First-principles data

formula  space group  system  theory  remark  result
amorphous Ta2O5 with 4.7 OH per nm²  -  N atom (in C5H16NSi, which has no bond to the surface; bonded to H, 2 C and Si; donating an H bond to O) of reacted SiMe3(NMe2) (turned into C5H16NSi (with H from the slab, with no bond to the surface)), coverage 0.79 per nm²  PBEsol ΔSCF on r2SCAN+rVV10 geometries  its lab check passed, but had no case like this; one small patch, and a learned potential made the glass; the surface is metastable, as it has a lower form; other products may be lower  EB(N 1s) (adsorbate-free surface E_vac = 0, calibrated to one experimental line) 405.85 eV
an antiparallel bilayer of MgCl2 on GaS in AbbA AcB stacking  -  sites lettered from the bottom, anions in capitals, strained to a common lattice  LDA  not checked against measurements  stacking energy relative to AbbA BaC 40.05 meV per unit cell; vertical distance between the nearest atomic planes of adjacent layers 3.643 Å; electrostatic potential difference (vacuum above minus vacuum below) 38.4 mV
rhodium silicide  Pnma  Li(Rh) defect, chemical potentials bounded by the elemental phases or spontaneous vacancy formation, competing compounds not considered  r²SCAN  not checked against measurements  dissolution energy of Li from bulk Li (Rh-rich) 1.68 eV; dissolution energy of Li from bulk Li (Si-rich) -0.01 eV
a-In-Ga-O (cation ratio In:Ga = 1:2)  -  In atom (bonded to 6 O; 3.10 Å from the defect) at interstitial H (charge -1; as H on metal; nearest metals In at 1.8 Å, Ga at 2.3 Å, Ga at 2.5 Å, In at 3.0 Å and In at 3.1 Å)  r²SCAN  such values missed their lab check, which had only other elements; a learned potential made the glass; usually not the lowest form at this charge  ¹¹⁵In NMR quadrupolar coupling parameter C_Q 247 MHz; electric field gradient asymmetry parameter 0.56
a P vacancy near the interface of pseudomorphic In0.5Ga0.5As on InP(001)  -  2.3 Å into the InP from interface 1, at a site bonded to 4 In  TASK  one site in one model; the same calculation in HSE06 missed its lab check  U_eff (q = +2) -0.53 eV; U_eff (q = +1) 1.30 eV; U_eff (q = 0) -0.16 eV
magnesium oxide  Fm-3m  (B(Mg)–Sc(Mg)) defect complex, charge +2, Cs symmetry, local vibrational mode: the 3rd highest of 4, mostly of atoms other than the defect's B  r²SCAN  its lab check passed, but had no case like this  harmonic vibrational frequency shift on substituting ¹⁰B for the defect's ¹¹B 2.3 cm^-1
Nb4N3  I4/mmm  O bound to the N vacancy, lowest in energy of the symmetry-distinct N sites  PBEsol on rescaled r2SCAN geometries  not checked against measurements; the lowest interstitial has a host atom off its site, which may take a high barrier to reach; in the undisturbed crystal it would dissolve less, bind to vacancies more strongly and perhaps move faster  common logarithm of the vacancy content per matrix atom that puts half of the O in O–vacancy complexes at 100 °C -15.5; common logarithm of the vacancy content per matrix atom that puts half of the O in O–vacancy complexes at 400 °C -8.6; common logarithm of the vacancy content per matrix atom that puts half of the O in O–vacancy complexes at 800 °C -5.3
o-hafnium oxide  Pca21  (Mg(Hf)–Si(Hf)) defect complex, charge -1, spin 1/2, about C1 symmetry, nucleus: Mg with 6 O at 2.03 to 2.40 Å, part of the defect, 2.84 Å from the atom with the most spin  DD-PBE0 on HSE06 geometries  this charge is never the stable one; the electron may be partly the host's own; the isotropic part lacks core polarization  isotropic hyperfine constant a(²⁵Mg) 0.54 MHz; ²⁵Mg axial hyperfine parameter b (A∥ = a + 2b) -0.16 MHz
reaction of SiH2(SiH3)-SiH3 with H2O2/HCl in water (Si-Si bond oxidation, silicon cluster model)  -  3 more explicit waters, c(etchant) = 1 mol/L, etchant preassembled, oxidation in one step  PBE0-D3(BJ)/SMD//B3LYP-D4  this method missed its lab check  relative Gibbs energy of the TS referenced to separated reactants (2 Si-O bonds formed, Si-Si bond broken, O-O bond broken, 2 H transferred, 25 °C) 125.3 kJ/mol
monoclinic gallium oxide  -  (Ca(Ga)–v(O)) defect complex, charge +2, spin 1/2, on the Ga site with 4 O at a mean 1.84 Å and the O site with 3 Ga at a mean 1.91 Å, about C1 symmetry, nucleus: O with 2 Ga at 1.90 to 2.06 Å and 1 Ca at 2.34 Å, with the most spin  HSE06  -  site-projected net spin of p character (PAW sphere) 0.673 electrons
an extra Al atom in amorphous Ru50Ti50  -  relaxed from the largest voids, mean over sites  PBEsol on r2SCAN geometries  not checked against measurements; a learned potential made the glass  E_sol (ref. bulk Al) -0.63 eV; E_sol(TS) of the lowest-barrier hop, ref. bulk Al 0.72 eV
Ti diffusion along the coincidence interface of Ru(0001) with Ti-terminated TiN(111)  -  near-coincidence 16:13 cell, rotated through 13.9°, TiN layer under 0.3% and 0.3% in-plane strain  r²SCAN  this method missed its lab check; an idealized interface  ΔE_seg (reference: most stable solute site in bulk Ru, negative = segregation favored) -0.21 eV